| crystal | symmetry | case | theory | result |
|---|---|---|---|---|
| IrSiTe | P21/c | (100) surface, 5.8 Å film | PBEsol | electron affinity χ 5.14 eV |
| AlNbO$_6$Ti | Cc | Ge substitutional on Al (GeAl), 1 in 4 | HSE06 | lattice parameter a 12.19 angstrom; b lattice parameter 7.896 angstrom; c-axis lattice parameter 5.369 angstrom; average nearest-neighbor distance at the 4-coordinate dopant site 1.769 angstrom; per-atom volume change ΔV/V$_0$ 1.492 % |
| SiSn | I213 | (001) surface, 10.7 Å film, hydrogen-capped | PBEsol | density of states within about 0.2 eV of the Fermi energy 0.181 states/eV per atom; excess energy per unit surface area vs. the bulk and free H$_2$ molecules 0.193 J/m2 |
| CdCl$_6$Cs$_2$Sr | Fm-3m | neutral interstitial Sr (Sr$_{i}$), 30-atom cell | mBEEF | net spin magnetization integrated over the cell 0.002 μB; largest atomic spin magnetic moment 0.377 μB |